DFT results

Compound  Space group  Case  Functional  Result
Ru(0001) on ZnO(10$\bar{1}$0)  -  -  r2SCAN+rVV10  spacing 2.04 Å
PtAlSbO6  P42nm  partner: Ag(001)  r2SCAN meta-GGA  work of adhesion to Ag(001) by r2SCAN 1.36 J/m²; wetting ratio with Ag(001) by r2SCAN 0.68; energy of the interface with Ag(001) by r2SCAN 1.45 J/m²
hexagonal TaSi$_{2}$(10$\bar{1}$1) on a rhombohedral GaF$_{3}$(11$\bar{2}$0) substrate, lattice match 3  -  -  r2SCAN+rVV10  shortest distance across 1.70 Å; interface dipole -2.68 eV
Mo(110) on YAlO$_{3}$(001)  -  -  r2SCAN+rVV10 with HSE06 band edges  electron barrier 3.03 eV